r2SCAN+rVV10 run on magnesium- and hafnium-codoped wurtzite GaN, with 8.33% and 8.33% of cation sites occupied, respectively, (0001) film, in-plane biaxial strain +2%, a single quasi-random Ga40Mg4Hf4N48 configuration finished: cell volume normalised by the number of cation sites = 24.04 Å3, c/a = 1.555, average internal parameter u = 0.3868, in-plane film stress, averaged over the two in-plane directions (tensile > 0) = 7.2 GPa
r2SCAN+rVV10 run on calcium and silicon co-doped AlN, rocksalt phase, at 4.17% and 4.17% of the cation sites, respectively, zero stress, one Al44Ca2Si2N48 special quasirandom structure (SQS) finished: cell volume normalised by the number of cation sites = 16.83 Å3
r2SCAN+rVV10 run on polar Pca2₁ phase of ZrO2 with 3.12 cat.% Mg and compensating vacancies on 1.56% of O sites, (111) layer under equibiaxial strain of -2%, one Zr31MgO63 special quasi-random cell, domain-wall-free switching through Pbcm with oxygen displaced across the cation layers finished: transition-state volume per cation = 32.64 Å3, calculated VBM–CBM gap (at the transition state) = 3.84 eV
r2SCAN+rVV10 run on polar Pca2₁ phase of ZrO2 with 9.38 cat.% Pb and compensating vacancies on 4.69% of O sites, zero stress, one Zr29Pb3O61 special quasirandom structure (SQS) finished: cell volume normalised by the number of cation sites = 34.57 Å3, mean polar displacement of the anions from their fluorite sites = 0.276 Å
r2SCAN+rVV10 run on polar Pca2₁ phase of ZrO2 with 6.25 cat.% Sc and compensating vacancies on 1.56% of O sites, (111) film, in-plane biaxial strain -1%, a single quasi-random Zr30Sc2O63 configuration finished: cell volume normalised by the number of cation sites = 33.52 Å3, mean polar displacement of the anions from their fluorite sites = 0.279 Å, in-plane film stress, averaged over the two in-plane directions (tensile > 0) = -3.7 GPa
r2SCAN+rVV10 run on wurtzite GaN with Zn on 16.7% of the cation sites and Ti on 16.7% of the cation sites, stress-free, one quasi-random Ga32Zn8Ti8N48 cell finished: cell volume normalised by the number of cation sites = 23.11 Å3, c/a = 1.615, average internal parameter u = 0.3787
r2SCAN+rVV10 run on Cd-substituted wurtzite ZnO (25% cation-site substitution), fully relaxed, one Zn36Cd12O48 SQS, lowest unconstrained polarization switching pathway found for 48 f.u. finished: transition-state volume per cation = 25.73 Å3, transition-state c/a ratio = 1.575, calculated VBM–CBM gap (at the transition state) = 0.79 eV
r2SCAN+rVV10 run on polar Pca2₁ phase of Hf0.5Zr0.5O2 with 6.25 cat.% Sc and compensating vacancies on 1.56% of O sites, +1% biaxial strain relative to the polar phase's (111) plane, lowest-energy orientation for this phase, one Hf15Zr15Sc2O63 SQS cell finished: cell volume normalised by the number of cation sites = 33.89 Å3, in-plane film stress, averaged over the two in-plane directions (tensile > 0) = 3.5 GPa
r2SCAN+rVV10 run on Hf0.5Zr0.5O2 in the tetragonal P42/nmc phase with 6.25% germanium substitution on the cation sublattice, +2% biaxial strain relative to the polar phase's (111) plane, lowest-energy orientation for this phase, one Hf15Zr15Ge2O64 SQS cell (remark: the tetragonal cell is distorted, and is tetragonal only on average) finished: cell volume normalised by the number of cation sites = 33.82 Å3, in-plane film stress, averaged over the two in-plane directions (tensile > 0) = 2.5 GPa
r2SCAN+rVV10 run on (In, Ta)-codoped t-Hf0.5Zr0.5O2 (P42/nmc) with dopants on 3.12% and 3.12% of cation sites, respectively, zero stress, one Hf15Zr15InTaO64 special quasirandom structure (SQS) finished: cell volume normalised by the number of cation sites = 33.34 Å3
r2SCAN+rVV10 run on wurtzite AlN with Be on 12.5% of the cation sites and Zr on 12.5% of the cation sites, stress-free, one quasi-random Al36Be6Zr6N48 cell finished: cell volume normalised by the number of cation sites = 21.25 Å3, c/a = 1.560, average internal parameter u = 0.3908
r2SCAN+rVV10 run on hexagonal wurtzite Al0.75Sc0.25N having Be on 12.5% of its cation sites and compensating vacancies on 4.17% of its N sites, zero stress, one Al30Sc12Be6N46 special quasirandom structure (SQS) finished: cell volume normalised by the number of cation sites = 22.05 Å3, c/a = 1.549, average internal parameter u = 0.3924
r2SCAN+rVV10 run on tetragonal (P42/nmc) HfO2 with Y on 12.5% of the cation sites and compensating vacancies on 3.12% of the O sites, clamped to the polar phase's (111) plane at +2% biaxial strain, in its own lowest orientation, one quasi-random Hf28Y4O62 cell (remark: the tetragonal cell is distorted, and is tetragonal only on average) finished: cell volume normalised by the number of cation sites = 34.10 Å3, in-plane film stress, averaged over the two in-plane directions (tensile > 0) = 4.9 GPa
r2SCAN+rVV10 run on zinc- and silicon-codoped wurtzite AlN, with 8.33% and 8.33% of cation sites occupied, respectively, zero stress, one Al40Zn4Si4N48 special quasirandom structure (SQS) finished: cell volume normalised by the number of cation sites = 20.77 Å3, c/a = 1.609, average internal parameter u = 0.3806
r2SCAN+rVV10 run on tetragonal (P42/nmc) HfO2 with Cd on 3.12% of the cation sites and compensating vacancies on 1.56% of the O sites, stress-free, one quasi-random Hf31CdO63 cell finished: cell volume normalised by the number of cation sites = 33.10 Å3
r2SCAN+rVV10 run on B-substituted wurtzite Al0.67Sc0.33N (16.7% cation-site substitution), fully relaxed, one Al24Sc16B8N48 SQS, lowest unconstrained polarization switching pathway found for 48 f.u. finished: transition-state volume per cation = 21.91 Å3, transition-state c/a ratio = 1.573, calculated VBM–CBM gap (at the transition state) = 2.46 eV
r2SCAN+rVV10 run on wurtzite GaN with Zn on 25% of the cation sites and Ti on 25% of the cation sites, stress-free, one quasi-random Ga24Zn12Ti12N48 cell finished: cell volume normalised by the number of cation sites = 23.33 Å3, c/a = 1.608, average internal parameter u = 0.3794
r2SCAN+rVV10 run on B3-type AlN with Dy at 4.17% cation-site occupancy, zero stress, one Al46Dy2N48 special quasirandom structure (SQS) finished: cell volume normalised by the number of cation sites = 21.33 Å3
r2SCAN+rVV10 run on polar Pca2₁ phase of HfO2 with 6.25 cat.% Al and compensating vacancies on 1.56% of O sites, -2% biaxial strain relative to the polar phase's (001) plane, lowest-energy orientation for this phase, one Hf30Al2O63 SQS cell finished: cell volume normalised by the number of cation sites = 32.84 Å3, in-plane film stress, averaged over the two in-plane directions (tensile > 0) = -0.3 GPa
r2SCAN+rVV10 run on polar orthorhombic HfO2 (space group Pca2₁), film orientation (111), biaxial strain +1%, switching mode uniform, path via Pbcm with O through the cation planes finished: transition-state volume per cation = 32.84 Å3, calculated VBM–CBM gap (at the transition state) = 4.84 eV
r2SCAN+rVV10 run on wurtzite Ga0.75Sc0.25N with Lu on 8.33% of the cation sites, stress-free, one quasi-random Ga32Sc12Lu4N48 cell finished: cell volume normalised by the number of cation sites = 24.74 Å3, c/a = 1.566, average internal parameter u = 0.3880
r2SCAN+rVV10 run on polar orthorhombic (Pca21) Hf0.5Zr0.5O2 with Gd on 18.8% of the cation sites and compensating vacancies on 4.69% of the O sites, stress-free, one quasi-random Hf13Zr13Gd6O61 cell (remark: the polar phase is strongly distorted; a more distorted form of the stress-free polar phase is lower) finished: cell volume normalised by the number of cation sites = 34.78 Å3, mean polar displacement of the anions from their fluorite sites = 0.227 Å
r2SCAN+rVV10 run on polar Pca2₁ phase of Hf0.5Zr0.5O2 with 3.12 cat.% Mg and compensating vacancies on 1.56% of O sites, (111) film, biaxial strain ε = +2%, one Zr16Hf15MgO63 quasirandom cell, lowest-lying unconstrained +P to −P path found, 32 f.u. (remark: the saddle is unconfirmed) finished: transition-state volume per cation = 33.81 Å3, calculated VBM–CBM gap (at the transition state) = 4.55 eV
r2SCAN+rVV10 run on monoclinic Hf0.5Zr0.5O2, space group P21/c, doped with aluminum (6.25% of cation sites) and containing 1.56% compensating oxygen vacancies, -3% biaxial strain relative to the polar phase's (001) plane, lowest-energy orientation for this phase, one Hf15Zr15Al2O63 SQS cell finished: cell volume normalised by the number of cation sites = 33.06 Å3, in-plane film stress, averaged over the two in-plane directions (tensile > 0) = -12.7 GPa
r2SCAN+rVV10 run on polar Pca2₁ phase of ZrO2 with 6.25 cat.% Mn and compensating vacancies on 3.12% of O sites, zero stress, one Zr30Mn2O62 special quasirandom structure (SQS) finished: cell volume normalised by the number of cation sites = 33.95 Å3, mean polar displacement of the anions from their fluorite sites = 0.265 Å, total magnetic moment of the cell (spin only, ferromagnetic initialization) = 10 μB
r2SCAN+rVV10 run on polar Pca2₁ phase of Hf0.5Zr0.5O2 with 6.25 cat.% Y and compensating vacancies on 1.56% of O sites, ε = -3% (biaxial), (001) film, Hf15Zr15Y2O63 SQS supercell, uniform P reversal along the tetragonal-mediated path finished: transition-state volume per cation = 32.44 Å3, calculated VBM–CBM gap (at the transition state) = 4.07 eV
r2SCAN+rVV10 run on polar orthorhombic Hf0.5Zr0.5O2 (space group Pca2₁), biaxially strained (0%) (111) film, single Hf16Zr16O64 SQS, coherent polarization reversal by exchange of the polar and nonpolar spacer layers (remark: another path to the same state is lower) finished: transition-state volume per cation = 35.00 Å3, calculated VBM–CBM gap (at the transition state) = 5.00 eV
r2SCAN+rVV10 run on Y- and F-doped o-ZrO2 (Pca2₁), Y on 12.5% of cation sites and F on 6.25% of anion sites, zero stress, one Zr28Y4O60F4 special quasirandom structure (SQS) finished: cell volume normalised by the number of cation sites = 34.69 Å3, mean polar displacement of the anions from their fluorite sites = 0.279 Å
r2SCAN+rVV10 run on zinc- and silicon-codoped wurtzite GaN, with 8.33% and 8.33% of cation sites occupied, respectively, fully relaxed, one Ga40Zn4Si4N48 SQS, lowest unconstrained polarization switching pathway found for 48 f.u. finished: transition-state volume per cation = 22.89 Å3, transition-state c/a ratio = 1.653, calculated VBM–CBM gap (at the transition state) = 1.96 eV
r2SCAN+rVV10 run on polar Pca2₁ phase of HfO2 with 12.5 cat.% La and compensating vacancies on 3.12% of O sites, stress-free, one Hf28La4O62 SQS, homogeneous ferroelectric reversal, oxygen shifting across the cation planes via the Pbcm phase (remark: includes an atom's hop to another site) finished: transition-state volume per cation = 34.32 Å3, calculated VBM–CBM gap (at the transition state) = 3.49 eV
r2SCAN+rVV10 run on tetragonal (P42/nmc) phase of HfO2 doped with Ba on 3.12% of cation sites, with 1.56% of the O sites vacant for charge compensation, zero stress, one Hf31BaO63 special quasirandom structure (SQS) (remark: the tetragonal cell is distorted, and is tetragonal only on average) finished: cell volume normalised by the number of cation sites = 33.31 Å3
r2SCAN+rVV10 run on Sc,Ta:ZrO2, orthorhombic Pbcn, 12.5% Sc + 12.5% Ta on cation sites, zero stress, one Zr24Sc4Ta4O64 special quasirandom structure (SQS) finished: cell volume normalised by the number of cation sites = 36.37 Å3